Q: What does r²SCAN give for a neutral Sr vacancy in Sr2AuZn4Al3 in P-4m2 (40-atom cell)?
A: The mean outward relaxation of the nearest neighbours around the defect is -0.030 Å and the maximum host-atom displacement Δr_max is 0.427 Å.

Q: What does GGA-PBEsol give for monoclinic Al4BaO8Pb in Pm, monoclinic?
A: The mean atomic volume is 14.5 Å³/atom.

Q: What does HSE06 give for the (100) surface of SrSeO3 in P21/m (16.9 Å film)?
A: The valence band maximum below the vacuum level is 5.95 eV.

Task: estimate the HSE06 result for a lead substitutional on sodium (PbNa) in rhombohedral ordered Cs1.5Na1.5As in R-3m, rhombohedral (1 out of 12).
Answer: calculated largest gap near EF 0.498 eV and calculated energy of the lowest unoccupied state relative to the highest occupied state 0.498 eV

Q: What does r²SCAN+rVV10 give for an antimony substitutional on tin (SbSn) in trigonal Pt2S4Se2Sn in P3m1, trigonal (1 out of 4) (remark: doubtful: it includes the strain energy of another functional's geometry)?
A: The substitutional energy is 1.08 eV.

Task: estimate the r²SCAN result for the (001) surface of KAsF6 in C2/m (12.6 Å film).
Answer: valence band maximum below the vacuum level 10.15 eV

Q: What does GGA-PBEsol give for a (1 0 0) slab of tetragonal Au2PtY in I4/mmm, tetragonal (4.1 Å thin film)?
A: The work function Φ is 3.99 eV.

Q: What does r²SCAN give for a (0 1 0) slab of monoclinic Hf2N4NbV in Cm, monoclinic (4.7 Å thin film)?
A: The mean distance to the closest neighbouring atom is 2.058 Å, the geometric slab thickness excluding atomic radii is 3.130 Å and the smallest interatomic separation is 1.850 Å.

Q: What does r²SCAN give for Sr2ZrMnO6 in Fm-3m (remark: not the ground state)?
A: The net magnetic moment μ is 0.30 μ_B/atom.

Task: estimate the HSE06 result for triclinic La2O9W2.
Answer: ΔEf -2.84 eV atom⁻¹
In experiments on it, the formation enthalpy is -3707 kJ/mol.

Q: What does r²SCAN give for monoclinic CGaLa3 in C2/m, monoclinic?
A: The average nearest-neighbor distance around C (CN = 6) is 2.620 Å.

Q: What does SOGGA give for a substitutional Bi impurity at the Al site (site 1 of 2) in rhombohedral Al4C3 (sublattice concentration 1/28)?
A: The substitutional energy is 6.22 eV.